DFT results

SiOCH, modeled as methylated amorphous SiO2 with 2.8 Si-CH3 and 1.4 OH per nm², bis(acetylacetonato)dicarbonylruthenium adsorbed on a full inhibitor layer of bis(dimethylamino)dimethylsilane (bound by SiMe2(NMe2)2 + H* → SiC4H12N* + C2H7N; 0.7 per nm²), cell footprint 1.45 nm², gas pressure set to 10 Pa; transition-state theory on rev-vdW-DF2//r²SCAN+rVV10 (remark: not checked against measurements; one patch of a glass that a learned potential made; the slab may have a lower form; with estimated vibrations); log₁₀ of the equilibrium fractional surface coverage of the undissociated molecule at 250 °C, reactions excluded -8.8
amorphous Si3N4, surface groups: 4.3 NH2/nm² + 4.3 NH/nm², H2 adsorbed on a full inhibitor layer of acetylacetone (enol) (bound by Hacac + NH2* → C5H7O2* + NH3; 3.4 per nm²), cell footprint 1.16 nm², gas pressure set to 10 Pa; transition-state theory on optB88-vdW//r²SCAN+rVV10 (remark: r2SCAN+rVV10 missed its lab check on layers' densities and losses; one patch of a glass that a learned potential made; the slab has a lower form); log₁₀ of the equilibrium fractional surface coverage of the undissociated molecule at 250 °C, reactions excluded -7.4
bare W(110) surface, tetrakis(dimethylamido)hafnium adsorbed on a full inhibitor layer of iodoethane (bound by EtI → C2H4* + I* + ½ H2; 2.7 per nm²), less one molecule per cell,, cell footprint 1.48 nm², gas pressure set to 10 Pa; transition-state theory on rev-vdW-DF2//r²SCAN+rVV10 (remark: not checked against measurements; the reference layer relaxed to a lower form; with estimated vibrations); log₁₀ of the equilibrium fractional surface coverage of the undissociated molecule at 250 °C, reactions excluded -7.9
amorphous Al2O3 film surface with an areal OH density of 7.2/nm², MoO2Cl2 adsorbed on a full inhibitor layer of butyltrihydroxysilane (bound by Si(nBu)(OH)3 + OH* → SiC4H11O3* + H2O; 3.6 per nm²), cell footprint 1.11 nm², gas pressure set to 10 Pa; transition-state theory on rev-vdW-DF2//r²SCAN+rVV10 (remark: not checked against measurements; one patch of a glass that a learned potential made; the slab has a lower form; with estimated vibrations); log₁₀ of the equilibrium fractional surface coverage of the undissociated molecule at 400 °C, reactions excluded -9.9
native oxide of molybdenum, modeled as amorphous MoO3 with 4.1 OH per nm², butanal adsorbed, cell footprint 1.46 nm², gas pressure set to 10 Pa; transition-state theory on rev-vdW-DF2//r²SCAN+rVV10 (remark: not checked against measurements; one patch of a glass that a learned potential made); log₁₀ of the equilibrium fractional surface coverage of the undissociated molecule at 250 °C, reactions excluded -4.9
amorphous Ta2O5 film surface with an areal OH density of 4.7/nm², H2O adsorbed on a full inhibitor layer of (dimethylamino)trimethylsilane (bound by SiMe3(NMe2) + H* → SiC3H9* + C2H7N; 3.9 per nm²), cell footprint 1.27 nm², gas pressure set to 10 Pa; transition-state theory on optB88-vdW//r²SCAN+rVV10 (remark: r2SCAN+rVV10 missed its lab check on layers' densities and losses; one patch of a glass that a learned potential made; the slab has a lower form); log₁₀ of the equilibrium fractional surface coverage of the undissociated molecule at 250 °C, reactions excluded -5.7
clean TiN (100) facet, MoO2Cl2 adsorbed on a full inhibitor layer of diethyl sulfide (bound by Et2S → C2H5S* + C2H5*; 2.2 per nm²), less one molecule per cell,, cell footprint 1.78 nm², gas pressure set to 10 Pa; transition-state theory on r²SCAN+rVV10 (remark: not checked against measurements; with estimated vibrations); log₁₀ of the equilibrium fractional surface coverage of the undissociated molecule at 400 °C, reactions excluded 0.0
bare Cu(111), (cyclopentadienyl)tris(dimethylamido)hafnium adsorbed on a full inhibitor layer of hexanethiol (bound by HexSH → C6H13S* + ½ H2; 6.1 per nm²), less one molecule per cell,, 1.48 nm² cell, gas at 10 Pa; transition-state theory on rev-vdW-DF2//r²SCAN+rVV10 (remark: not checked against measurements; with estimated vibrations); log₁₀ of the equilibrium fractional surface coverage of the undissociated molecule at 250 °C, reactions excluded -11.0